Simulation summary

formula & system & functional & N-N bond distance at the defect site [Å] & net integrated spin magnetization [μ_B] \\
\hline
C-type Y$_{2}$O$_{3}$ & N–N complex (N$_\text{O}$–N$_\text{O}$), charge +2, C2 symmetry & r²SCAN & 1.276 & 2 \\